trigonal VHfTaSe₆ (P3m1) / DFT-LDA (remark: doubtful: it includes the strain energy of another functional's geometry) / energy of formation: -0.91 eV/atom
orthorhombic AgInBi (Imm2) / DFT (PBEsol) / energy of formation: 0.09 eV/atom
rhombohedral Ti₄CN₃ (R3̄m) / DFT (PBEsol) / energy of formation: -1.71 eV/atom
delafossite AgTaN₂ / TPSS (remark: doubtful: it includes the strain energy of another functional's geometry) / energy of formation: -0.41 eV/atom
KPbAs (P63/mmc) / DFT (PBEsol) / energy of formation: -0.14 eV/atom
trigonal In₂Ga₃AuAs₆ (P3m1) / PET-OMAD-S (machine-learned potential) / energy of formation: -0.14 eV/atom
MnCu4In (P63mc) / DFT (PBE) / energy of formation: 0.05 eV/atom
rhombohedral ZrMoCSi (R3m) / LAK (remark: doubtful: it includes the strain energy of another functional's geometry) / energy of formation: -0.32 eV/atom
K4InTaCl12 (R-3m) / rSCAN (remark: doubtful: it includes the strain energy of another functional's geometry) / energy of formation: -1.83 eV/atom
orthorhombic Hf₂NbVO₈ (Cmm2) / DFT (PBE) (remark: doubtful: it includes the strain energy of another functional's geometry) / energy of formation: -3.02 eV/atom
orthorhombic CdHgZnTe₃ (Imm2) / DFT (PBEsol) / energy of formation: -0.29 eV/atom
CdZnS2 (P3m1) / DFT (PBEsol) / energy of formation: -0.71 eV/atom
Ti4Cr2CN (P-3m1) / DFT (PBE) / energy of formation: -0.51 eV/atom
monoclinic Mg₄ZrHfO₈ (C2/m) / DFT (PBEsol) / energy of formation: -3.09 eV/atom
trigonal ScBN₂ (P3m1) / MACE-MPA-0 (machine-learned potential) / energy of formation: -0.81 eV/atom
cubic RbBi₂ (Fd3̄m) / PET-OMAD-S (machine-learned potential) / energy of formation: -0.33 eV/atom